1. ZrO2 [P42/nmc], Mo on Zr's site: DD-RSH-CAM ZPL energy for hole capture by the 0 charge state 3.38 eV, reorganization energy for hole capture by the q = 0 defect 1.40 eV, mean energy of the phonons coupled to hole capture by a centre of charge 0 63 meV, lower bound to the Huang-Rhys S factor for hole capture at a centre in charge state 0 22.3, classical energy barrier for hole capture by multiphonon emission at charge 0 0.70 eV, emission peak energy for radiative hole capture in charge state 0 1.98 eV
2. Ca3IrO6 [P21/c], (001) surface, ending in O over 2 Ca, from the bulk band edges: HSE06 hybrid DFT ionisation energy 5.56 eV
3. orthorhombic perovskite potassium calcium fluoride, sulfur substitutional on fluorine (S_F), Wyckoff position 8d at (0.21, 0.54, 0.71): r2SCAN with HSE06 band edges (remark: further charges may be stable) no. of unpaired e⁻ (charge +3) 0.00, no. of unpaired e⁻ (charge +2) 1, no. of unpaired e⁻ (charge +1) 0.00, no. of unpaired e⁻ (charge 0) 1, no. of unpaired e⁻ (charge -1) 0.00
4. NiPtSi2 [P21/m], (100) surface, ending in Si over 2 Pt: r2SCAN meta-GGA workfunction 5.01 eV
5. rutile (titanium dioxide), titanium self-interstitial (Tiᵢ): r2SCAN with HSE06 band edges (remark: further charges may be stable) trap level E_t − E_v (4+/3+) 2.72 eV, trap depth E_c − E_t (4+/3+) 0.66 eV, trap level E_t − E_v (3+/2+) 2.79 eV, trap depth E_c − E_t (3+/2+) 0.60 eV
6. GaTeCl [#58], magnesium substitutional on gallium (Mg_Ga): HSE06 hybrid DFT (remark: further charges may be stable) trap level E_t − E_v (0/1-) 0.64 eV, trap depth E_c − E_t (0/1-) 2.39 eV
7. K₂CdO₂ [#60], potassium vacancy (V_K): r2SCAN with HSE06 band edges (remark: further charges may be stable) trap level E_t − E_v (0/1-) 1.04 eV, trap depth E_c − E_t (0/1-) 1.69 eV
8. ScVO₄ (scandium vanadate) [#63], magnesium substitutional on scandium (Mg_Sc): r2SCAN with HSE06 band edges zero-phonon line for electron capture in charge state 0 3.71 eV, relaxation energy for electron capture in charge state 0 1.07 eV, ⟨ħω⟩ (e⁻ capture, initial q = 0) 84 meV, Huang–Rhys factor (lower bound) for electron capture in the 0 charge state 12.8, classical CC-diagram barrier to nonradiative electron trapping by a defect of charge 0 1.62 eV, luminescence band maximum for radiative capture of an electron by the defect with charge 0 2.64 eV
9. ZnAlON [#26], magnesium substitutional on aluminum (Mg_Al), equilibrated with the crystal's decomposition phases: r2SCAN with HSE06 band edges (remark: further charges may be stable) energy of formation for net charge 0 with the electron chemical potential at the VBM 2.54 eV, energy of formation for net charge -1 with the electron chemical potential at the VBM 3.54 eV
10. YMgInS₄ [#74], indium vacancy (V_In): r2SCAN with HSE06 band edges trap level E_t − E_v (3+/1+) 0.94 eV, trap depth E_c − E_t (3+/1+) 0.78 eV, trap level E_t − E_v (1+/3-) 1.43 eV, trap depth E_c − E_t (1+/3-) 0.29 eV
11. Li3AlF6 [Pna21], O on F's site, site 4a at 0.01 0.41 0.66: r2SCAN with HSE06 band edges zero-phonon line for electron capture in charge state 0 6.20 eV, relaxation energy for electron capture in charge state 0 2.32 eV, ⟨ħω⟩ (e⁻ capture, initial q = 0) 64 meV, Huang–Rhys factor (lower bound) for electron capture in the 0 charge state 36.1, classical CC-diagram barrier to nonradiative electron trapping by a defect of charge 0 1.63 eV, luminescence band maximum for radiative capture of an electron by the defect with charge 0 3.88 eV
12. Cu₂CdSiTe₂S₂ [#42], copper vacancy (V_Cu): r2SCAN with HSE06 band edges trap level E_t − E_v (0/1-) 0.05 eV, trap depth E_c − E_t (0/1-) 1.12 eV
13. Ge(SO₃)₂ [#14], germanium self-interstitial (Geᵢ): r2SCAN with HSE06 band edges (remark: further charges may be stable) ZPL energy for hole capture by the 0 charge state 2.75 eV, reorganization energy for hole capture by the q = 0 defect 1.35 eV, mean energy of the phonons coupled to hole capture by a centre of charge 0 55 meV, lower bound to the Huang-Rhys S factor for hole capture at a centre in charge state 0 24.5, classical energy barrier for hole capture by multiphonon emission at charge 0 0.36 eV, emission peak energy for radiative hole capture in charge state 0 1.40 eV
14. berlinite (AlPO4) [P3121], interstitial H, in the growth that favours it most: r2SCAN with HSE06 band edges energy of formation for net charge +1 with the electron chemical potential at the VBM -1.94 eV, energy of formation for net charge 0 with the electron chemical potential at the VBM 3.31 eV, energy of formation for net charge -1 with the electron chemical potential at the VBM 7.83 eV
15. mooihoekite Cu₉Fe₉S₁₆, (110) surface, top layer half a plane of Cu₂Fe₂S₄, then Cu₂Fe₂S₄ and Cu₃Fe₃S₄: r2SCAN meta-GGA surface energy γ̄ (mean of top and bottom surfaces) 0.72 J/m², directionally averaged mean tensile surface stress f -0.3 N/m
16. Ca2CuZn2P3 [P63/mmc], neutral Cu vacancy, Cu-rich: r2SCAN meta-GGA ΔE_f 0.30 eV